Simulation summary

YNi$_4$Zn$_8$ (C2/m), Co atom occupying a Ni lattice site ($\mathrm{Co_{Ni}}$), sublattice concentration 1/8 by LDA (remark: doubtful: it includes the strain energy of another functional's geometry) -> substitutional energy 0.4 eV